La₃Pt₄Ga₄ (Immm) / DFT (r2SCAN) / formation energy -1.06 eV/atom
Y4CSeS (Imma) / DFT-PBEsol / formation energy -1.30 eV/atom
CdCN₂ (I4̄2d) / r2SCAN+D3(BJ) (remark: doubtful: it includes the strain energy of another functional's geometry) / formation energy 0.00 eV/atom
CdHgZn₆Se₈ (P4̄2m) / DFT (r2SCAN) / formation energy -0.75 eV/atom
MgMnPd6 (I4mm) / DFT-PBEsol / formation energy -0.32 eV/atom
Ta₄Pt₂CoNiCu₄Al₄ (I4̄2m) / hybrid DFT (HSE06) / formation energy -0.37 eV/atom
ScRh₂Si₂ (I4/mmm) / PET-OMAD-S (machine-learned potential) / formation energy -1.09 eV/atom
Zr2Pt2S3Se5 (Pm) / vdW-DF-cx (remark: doubtful: it includes the strain energy of another functional's geometry) / formation energy -0.99 eV/atom
TaNb₂Mo₅C₈ (Pm) / DFT-PBEsol / formation energy -0.23 eV/atom
Nb4GeSe8 (C2/m), sheet, 1 layer / r2SCAN+SOC (remark: doubtful: it includes the strain energy of another functional's geometry) / formation energy -0.87 eV/atom
Co4PdNi (P-6m2) / DFT (r2SCAN) / formation energy 0.03 eV/atom
TiW2 (I4/mmm) / DFT (r2SCAN) / formation energy -0.03 eV/atom